DFT results

crystal  system  theory  remark  result
Cu substituting for Co at the coincidence interface of Si-terminated CoSi2(111) with β-Si3N4(0001)  solute on the most open Co site, one per 0.49 nm², 4:1 cell match, 0° rotation, Si3N4 strain -1.2% and -1.2%  DFT-r2SCAN  not checked against measurements; an idealized interface, with no sites tried inside the Si3N4  impurity segregation energy with respect to a substitutional lattice site in bulk CoSi2 (negative if bound) -0.49 eV
S substituting for Co at the Σ11 (113)[1-10] symmetric tilt grain boundary in fluorite CoSi2  substituting for Co 3.6 Å from the boundary plane, one solute atom per 0.94 nm²  DFT-r2SCAN  not checked against measurements  impurity segregation energy with respect to a substitutional lattice site in bulk CoSi2 (negative if bound) 0.56 eV
As_Si at the CoSi2(111) (Si-terminated)/TaN(0001) (WC-type, N-terminated) coincidence interface  one impurity atom per 0.86 nm², near-coincidence match of 7:12 surface cells, in-plane rotation 10.9°, misfit accommodated by straining TaN -2.2% and -2.2%  DFT-PBEsol  not checked against measurements; an idealized interface, with no sites tried inside the TaN; a lower structure may exist; the clean interface may be only metastable  solute binding energy at the most stable site relative to a substitutional site in bulk CoSi2, negative if bound -0.30 eV
Al substituting for Co at the coincidence interface of Si-terminated CoSi2(111) with Ru(0001)  substituting on the most compressed Co site, one solute atom per 0.86 nm², matched at 7:13 surface cells, rotated by 5.2°, Ru strained by 2% and 2%  DFT-r2SCAN  not checked against measurements; an idealized interface, with no sites tried inside the Ru; the solute relaxes over 1 Å off that site  impurity segregation energy with respect to a substitutional lattice site in bulk CoSi2 (negative if bound) -0.80 eV
Co substituting for Si at the coincidence interface of Si-terminated CoSi2(111) with N-terminated wurtzite AlN(000-1)  substituting on the most compressed Si site, one antisite atom per 1.10 nm², matched at 9:13 surface cells, rotated by 13.9°, AlN strained by 0.7% and 0.7%  DFT-r2SCAN  not checked against measurements; an idealized interface, with no sites tried inside the AlN  impurity segregation energy with respect to a substitutional lattice site in bulk CoSi2 (negative if bound) 0.32 eV